First-principles data

[DFT-PBE] ZnIn2PbO6 in P-6m2: density = 7.233 g/cc, average nearest-neighbour interatomic distance = 2.097 Å, unit cell dimension a = 3.657 Å, length of lattice vector c = 11.86 Å, Pb-site bond length averaged over the 5 nearest neighbours = 2.115 Å
[DFT-PBE] Ni3HgC in Pm-3m: density = 11.02 g/cc, average nearest-neighbour interatomic distance = 2.103 Å, unit cell dimension a = 3.884 Å, Ni-site bond length averaged over the 2 nearest neighbours = 1.942 Å
[DFT-PBEsol] Mg3Zn3S5Se in P3m1: density = 3.286 g/cc, average nearest-neighbour interatomic distance = 2.362 Å, unit cell dimension a = 3.925 Å, length of lattice vector c = 19.25 Å, Mg-site bond length averaged over the 4 nearest neighbours = 2.434 Å
[DFT-PBEsol] ZrSi5N8 in Pm: density = 3.552 g/cc, average nearest-neighbour interatomic distance = 1.753 Å, unit cell dimension a = 7.776 Å, b-axis length = 2.987 Å, length of lattice vector c = 7.823 Å, angle β between the conventional lattice vectors a and c = 117.8 deg
[DFT-PBE] Sn2InTaO6 in P4/mmm: density = 7.443 g/cc, average nearest-neighbour interatomic distance = 2.164 Å, unit cell dimension a = 4.106 Å, length of lattice vector c = 8.328 Å, Sn-site bond length averaged over the 12 nearest neighbours = 2.929 Å
[DFT-PBEsol] TiW4 in Fmmm: density = 16.57 g/cc, average nearest-neighbour interatomic distance = 2.723 Å, unit cell dimension a = 3.146 Å, b-axis length = 4.478 Å, length of lattice vector c = 22.29 Å, Ti-site bond length averaged over the 8 nearest neighbours = 2.737 Å
[DFT-PBE] ordered Sn0.125Si0.375Ge0.5 in I2_12_12_1: density = 4.326 g/cc, average nearest-neighbour interatomic distance = 2.460 Å, unit cell dimension a = 5.743 Å, b-axis length = 5.755 Å, length of lattice vector c = 22.93 Å
[DFT-PBEsol] Sn2BiTaO6 in Amm2: density = 7.436 g/cc, average nearest-neighbour interatomic distance = 2.043 Å, unit cell dimension a = 7.970 Å, b-axis length = 6.492 Å, length of lattice vector c = 6.244 Å, Sn-site bond length averaged over the 3 nearest neighbours = 2.216 Å
[DFT-PBE] B2 BePd: density = 8.466 g/cc, average nearest-neighbour interatomic distance = 2.450 Å, unit cell dimension a = 2.829 Å, Be-site bond length averaged over the 8 nearest neighbours = 2.450 Å [experimental value: density 8.54 g/cm³ (X-ray density), a = 2.813 Å (CsCl type)]
[DFT-PBEsol] bismuth phosphate in Cmmm: density = 7.275 g/cc, average nearest-neighbour interatomic distance = 1.814 Å, unit cell dimension a = 6.879 Å, b-axis length = 7.003 Å, length of lattice vector c = 2.881 Å, P-site bond length averaged over the 6 nearest neighbours = 1.770 Å [experimental value: BiPO4 (P21/m): density 6.323 g/cm³]
[DFT-PBEsol] Zn4SnSiO8 in I-4: density = 5.141 g/cc, average nearest-neighbour interatomic distance = 1.839 Å, unit cell dimension a = 7.163 Å, length of lattice vector c = 6.752 Å, Sn-site bond length averaged over the 4 nearest neighbours = 1.946 Å
[DFT-PBE] HgSbO2 in R-3m (remark: doubtful): density = 6.507 g/cc, length of lattice vector c = 26.83 Å
[DFT-PBE] Fe6AlPN2 in I-42m: density = 6.857 g/cc, average nearest-neighbour interatomic distance = 1.989 Å, unit cell dimension a = 5.146 Å, length of lattice vector c = 7.700 Å, P-site bond length averaged over the 8 nearest neighbours = 2.388 Å
[DFT-PBE] Mn6FePtN2 in P4/mmm (remark: doubtful): density = 8.859 g/cc, average nearest-neighbour interatomic distance = 2.071 Å, unit cell dimension a = 3.851 Å, length of lattice vector c = 7.693 Å, Fe-site bond length averaged over the 12 nearest neighbours = 2.637 Å
[DFT-PBEsol] ordered In0.5Ga0.5N in P-4m2: density = 6.627 g/cc, average nearest-neighbour interatomic distance = 2.014 Å, unit cell dimension a = 3.337 Å, length of lattice vector c = 4.784 Å, N-site bond length averaged over the 4 nearest neighbours = 2.056 Å
[DFT-r2SCAN] ordered Mg0.5Zn0.5Se in Cm: density = 4.198 g/cc, average nearest-neighbour interatomic distance = 2.485 Å, unit cell dimension a = 7.120 Å, b-axis length = 12.32 Å, length of lattice vector c = 6.697 Å, angle β between the conventional lattice vectors a and c = 90.01 deg
[DFT-PBEsol] Na6CSe in Pmmm: density = 1.696 g/cc, average nearest-neighbour interatomic distance = 2.602 Å, unit cell dimension a = 4.907 Å, b-axis length = 5.335 Å, length of lattice vector c = 8.563 Å, Se-site bond length averaged over the 8 nearest neighbours = 2.912 Å
[DFT-PBE] tetragonal lead titanate in P4mm: density = 7.146 g/cc, average nearest-neighbour interatomic distance = 1.990 Å, unit cell dimension a = 3.840 Å, length of lattice vector c = 4.775 Å, Pb-site bond length averaged over the 12 nearest neighbours = 2.929 Å [experimental value: density 7.82 g/cm³ (macedonite, tetragonal perovskite), a = 3.902, c = 4.156 Å (tetragonal perovskite, single crystal, 298 K, neutron diffraction)]
[DFT-PBE] GeSi4C5 in I-4m2: density = 3.759 g/cc, average nearest-neighbour interatomic distance = 1.908 Å, unit cell dimension a = 3.129 Å, length of lattice vector c = 22.11 Å, Ge-site bond length averaged over the 4 nearest neighbours = 1.969 Å
[DFT (LDA)] SRO in Cmcm: density = 6.799 g/cc, average nearest-neighbour interatomic distance = 2.072 Å, unit cell dimension a = 3.187 Å, b-axis length = 9.882 Å, length of lattice vector c = 7.343 Å, minimum distance from Ru to any other atom = 1.922 Å [experimental value: SrRuO3 (orthorhombic, Pnma): density 6.484 g/cm³]
[DFT-PBE] TeMoO6 in Cmcm: density = 4.788 g/cc, average nearest-neighbour interatomic distance = 1.901 Å, unit cell dimension a = 7.625 Å, b-axis length = 10.78 Å, length of lattice vector c = 5.393 Å, Te-site bond length averaged over the 5 nearest neighbours = 1.909 Å
[DFT-PBE] Sr2TaSnO6 in C2/m: density = 6.597 g/cc, average nearest-neighbour interatomic distance = 2.134 Å, unit cell dimension a = 10.10 Å, b-axis length = 5.864 Å, length of lattice vector c = 5.917 Å, angle β between the conventional lattice vectors a and c = 124.9 deg
[DFT-PBEsol] ordered Sn0.5Si0.5O2 in C2: density = 3.201 g/cc, average nearest-neighbour interatomic distance = 1.708 Å, unit cell dimension a = 5.315 Å, b-axis length = 9.169 Å, length of lattice vector c = 8.987 Å, angle β between the conventional lattice vectors a and c = 92.96 deg
[DFT-PBEsol] Au2MgInSn in P-6m2: density = 9.829 g/cc, average nearest-neighbour interatomic distance = 2.756 Å, unit cell dimension a = 4.401 Å, length of lattice vector c = 13.13 Å, Mg-site bond length averaged over the 7 nearest neighbours = 2.901 Å